rhombohedral Tb<sub>4</sub>HfAl<sub>15</sub> in R-3m, No. 166 by r2SCAN meta-GGA => D(E<sub>F</sub>) 0.26 per eV per atom
tetragonal Nb<sub>3</sub>Rh<sub>2</sub>Ir in P4/mmm, No. 123 by r2SCAN meta-GGA => D(E<sub>F</sub>) 0.79 per eV per atom
tetragonal GdRuIrSi<sub>2</sub> in I-4m2, No. 119 by r2SCAN meta-GGA => D(E<sub>F</sub>) 0.31 per eV per atom
cubic Mg<sub>3</sub>Rh<sub>2</sub>Si in Fd-3m, No. 227 by r2SCAN meta-GGA => D(E<sub>F</sub>) 0.48 per eV per atom
orthorhombic Sc<sub>2</sub>Zn<sub>3</sub>Ga<sub>4</sub> in Cmce, No. 64 by r2SCAN meta-GGA => D(E<sub>F</sub>) 0.35 per eV per atom
rhombohedral Ga<sub>2</sub>AlSn in R-3m, No. 166 by r2SCAN meta-GGA => D(E<sub>F</sub>) 0.40 per eV per atom
monoclinic Sc<sub>3</sub>Al<sub>2</sub>Ge<sub>4</sub> in C2/m, No. 12 by r2SCAN meta-GGA => D(E<sub>F</sub>) 0.32 per eV per atom
Mg12InGa3 in P4/mmm by r2SCAN meta-GGA => D(E<sub>F</sub>) 0.38 per eV per atom
trigonal Ca<sub>2</sub>Y in P-3m1, No. 164 by r2SCAN meta-GGA => D(E<sub>F</sub>) 1.30 per eV per atom
trigonal Co<sub>2</sub>Al<sub>2</sub>Si in P-3m1, No. 164 by r2SCAN meta-GGA => D(E<sub>F</sub>) 0.59 per eV per atom
Tl3Mn2HfTe6 in C2/m by r2SCAN+rVV10 => D(E<sub>F</sub>) 0.30 per eV per atom
CrPd9Bi2 in P4/mmm by r2SCAN meta-GGA => D(E<sub>F</sub>) 0.53 per eV per atom